Simulation summary

1. the gas-phase reaction AsHCl2 → AsCl2 + H: r2SCAN-D4//PBE0-D3(BJ) bond dissociation enthalpy at 298 K 264.5 kJ/mol
2. HfO₂/SiO₂ (both amorphous) between (001)-oriented TiN electrodes with O added at an areal density of 1.7 nm⁻², O atom (bonded to 2 Si at 1.60 to 1.63 Å with an angle of 156°; 2.5 Å from the defect's centre; 4.5 Å into the amorphous SiO2 from the electrode's outer plane) at F on O's site (2.1 Å into the amorphous SiO2 from the electrode's outer plane) in a stack: r2SCAN ΔSCF (remark: atoms' shifts narrowly missed their lab check; one small model of the interface) core-level O 1s binding-energy shift (relative to the same atom without the defect) 0.69 eV
3. the reaction SiHI2* → SiI2* + H* on Si-terminated IrSi(011) (axes b < a < c): optB88-vdW//rev-vdW-DF2 (remark: the same calculation in rev-vdW-DF2 missed its lab check) activation barrier from the adsorbed reactant 0.44 eV
4. (0001) surface of graphite, one impact of a neutral 30 eV Ar atom, incident along the normal, on a line that passes 0.70 Å from C at the top and 0.72 Å from C at the top, slab at 0 K, depths below the host's highest atom, negative above it: r2SCAN molecular dynamics (remark: one trajectory, not a mean) kinetic energy of the slab (at 1.1 fs) 0.00 eV, kinetic energy of the slab (at 6.5 fs) 0.00 eV, kinetic energy of the slab (at 12 fs) 0.09 eV, kinetic energy of the slab (at 18.1 fs) 2.03 eV, kinetic energy of the slab (at 21.2 fs) 4.99 eV, kinetic energy of the slab (at 38.4 fs) 10.77 eV
5. the reaction Al(CH3)2Cl* + IrCl(CO)3* → Al(CH3)2Cl2* + Ir(CO)3* on Al/Ir-terminated IrAl(110): RPBE//rev-vdW-DF2 (remark: this method puts whole depositions too far uphill) reaction energy (each species adsorbed separately) -0.10 eV
6. parallel-stacked bilayer InSe in the AbbA BccB configuration, under a vertical pressure of 2 GPa, sites lettered from the bottom, anions in capitals: optB86b-vdW (remark: not checked against measurements; sensitive to the choice of valence shells) interlayer spacing between the facing atomic planes 2.722 Å
7. an adlayer of atomic Cl on Ni(111), 0.85 nm² cell: RPBE//rev-vdW-DF2 (remark: not checked against measurements; lies above a mixture of thinner and denser layers in rev-vdW-DF2) mean formation energy per adsorbate (11.8 per nm², against Cl2(g)) -0.70 eV
8. reaction Mo((CH3)3CN)Cl* → MoCl* + (CH3)3CN* on Mo(110): rev-vdW-DF2 (remark: the saddle is mainly another motion than the bond's breaking) Mo-C distance in the transition state (breaking bond) 2.66 Å, magnitude of the transition state's imaginary frequency (rigid slab) 34 cm-1, net Bader charge on the adsorbate in the transition state -1.28 e, zero-point correction to the forward barrier 0.00 eV
9. InGaZnO₄ (amorphous, low density, 5.53 g/cm³), Ga atom (bonded to 4 O at 1.85 to 1.92 Å), defect-free, quenched sample 2: r2SCAN with semicore states (remark: such values missed their lab check; a learned potential made the glass) quadrupole coupling C_Q of ⁷¹Ga -15.5 MHz
10. interstitial H near the interface of amorphous HfO2 on monolayer MoS2, 0.3 Å into the monolayer MoS2 from interface 1, bonded to 1 O at charge +1, bonded to 1 Hf at charge -1: HSE06+D3(BJ) (remark: one site in one model; one charge is only metastable; this method missed its lab check) transition level above valence band of monolayer MoS2 (+1/0) 4.04 eV, transition level below conduction band of monolayer MoS2 (+1/0) -1.92 eV, transition level above valence band of amorphous HfO2 (+1/0) 4.85 eV, transition level below conduction band of amorphous HfO2 (+1/0) 0.70 eV
11. isolated neutral Fe–Ge atom pair, lowest electronic state found, spin-unrestricted: scalar-relativistic Hartree-Fock (remark: unlike r2SCAN's) net number of unpaired spins (0.7 Å apart) 2, net number of unpaired spins (1.1 Å apart) 4, net number of unpaired spins (1.2 Å apart) 6, net number of unpaired spins (1.3 Å apart) 6, net number of unpaired spins (1.4 Å apart) 6, net number of unpaired spins (1.5 Å apart) 6
12. isolated neutral Be–Rb atom pair, lowest electronic state found, relative to the separate atoms: scalar-relativistic PBE0 (remark: not checked against measurements) interaction energy (0.35 Å apart) 933.2 eV, interaction energy (0.4 Å apart) 675.1 eV, interaction energy (0.45 Å apart) 494.8 eV, interaction energy (0.5 Å apart) 369.6 eV, interaction energy (0.6 Å apart) 219.6 eV, interaction energy (0.7 Å apart) 140.8 eV
13. substitutional F on the O site in the TiN(001)/m-HfO₂(010)/TiN(001) MIM stack, O-rich by 3.7 per nm², 2.0 Å from the electrode's outer plane at interface 1, at a site bonded to 2 Hf + 1 Ti, 9.4×10¹³ per cm²: DFT-r2SCAN (remark: one site in one model; only its sign was checked against measurements) shift of the electron barrier (positive if the effective work function rises) -0.14 eV
14. O dangling bond on an O with a single Hf neighbor near the interface of amorphous HfO₂ on single-layer WSe₂, 1.3 Å into the amorphous HfO2 from interface 1: HISS (remark: one site in one model; shallow levels aren't counted) stable charge with the Fermi level at the VBM of monolayer WSe2 1 e, stable charge with the Fermi level at the CBM of monolayer WSe2 -1 e
15. In-Ga-Zn oxide (amorphous, 4:2:3 metal atomic ratio), H atom (of a hydroxyl; nearest O at 0.995 and 1.82 Å; its O has In at 2.23 Å (which has 5 O), In at 2.26 Å (6 O), In at 2.31 Å (5 O)) at interstitial H (charge +1; as a hydroxyl; nearest metals In at 2.6 Å, In at 2.6 Å, In at 2.7 Å, Ga at 2.8 Å and In at 3.0 Å): DFT-r2SCAN (remark: such values missed their lab check, which had only other elements; a learned potential made the glass) quadrupole coupling C_Q of ²H 0.207 MHz, field-gradient asymmetry η 0.06
16. gas-phase reaction TiEt4 → TiHEt3 + C2H4: ωB97M(2)//PBE0-D3(BJ) (remark: not checked against measurements) reaction enthalpy at 298 K 135.0 kJ/mol
17. CHNH* → HCN* + H* on Ru(10-11): rev-vdW-DF2 (remark: not checked against measurements) reaction energy (each species adsorbed separately) -0.01 eV
18. fcc Cu Σ9 (221)[1-10] symmetrical tilt grain boundary with W impurity, one solute atom per 0.77 nm²: DFT-r2SCAN (remark: not checked against measurements) free-surface segregation energy from a substitutional site in bulk Cu (negative if bound) (solute at its most stable site on either fracture surface) -0.20 eV
19. amorphous ternary oxide containing gallium and zinc in a mole ratio of 1 to 5, Zn atom (with a share of the trapped electrons; neighbours O at 1.95 and 1.99 Å; nearest metal Zn at 2.39 Å; 1.36 Å from the defect) at an O vacancy (charge 0; the missing O was bonded to 4 Zn; nearest metals Zn at 1.4 Å, Zn at 1.9 Å, Zn at 1.9 Å, Ga at 3.3 Å and Zn at 3.5 Å): DFT-r2SCAN (remark: not checked against measurements; a learned potential made the glass; with the core hole its sign may differ) initial-state Zn 1s binding-energy shift (relative to its element's mean in the defect-free film) 1.38 eV, initial-state Zn 1s binding-energy shift (relative to the same atom without the defect) 0.79 eV
20. gaseous PbI2, name: lead diiodide: binary-encounter-Bethe (BEB) theory on Hartree-Fock orbitals with an ωB97M-V threshold (remark: not checked against measurements; too low, as an outer core shell is left out) peak total electron-impact ionization cross section 15.4 Å², electron energy at the peak of the ionization cross section 50 eV
21. β-Si3N4(0001) with 6.0 NH2 and 6.0 NH per nm², N atom (in Cl2H3HfN2; bonded to 2 H, N and Hf) of the adsorbed product of the step N-HfCl3* + N2H4 → N-HfCl2(NHNH2)* + HCl (earlier: HfCl4 binds at N-H and loses Cl as HCl), coverage 0.67 per nm²: HSE06 ΔSCF on r2SCAN+rVV10 geometries (remark: not checked against measurements; the product may have lower forms) core-level N 1s binding-energy shift (relative to N bonded to 2 H and N in gaseous N2H4) -1.79 eV
22. S atom adsorbed on bare RuAl(110), coverage 1.00 per nm²: r2SCAN+rVV10 (remark: this method missed its lab check) adsorption energy (negative if bound) -5.51 eV
23. oxygen interstitial defect in a-In-Ga-O, In/Ga = 3/1, mean over sites: HISS (remark: a learned potential made the glass; not checked against measurements, and a related check on crystals missed) transition level below conduction band (0/-2) 1.05 eV, transition level above valence band (0/-2) 2.16 eV
24. O vacancy near the o-Hf₀.₅Zr₀.₅O₂(100)/a-SiO₂ interface, 1.9 Å into the amorphous SiO2 from interface 1, at a site bonded to 2 Si: DFT-r2SCAN (remark: one site in one model; the defect moves or rebonds away from this site; a nearby site is lower; a lower state of another sort isn't counted; not converged with the cell's size; the same calculation in HSE06 missed its lab check) transition level above valence band of orthorhombic Hf0.5Zr0.5O2 (+2/0) 1.35 eV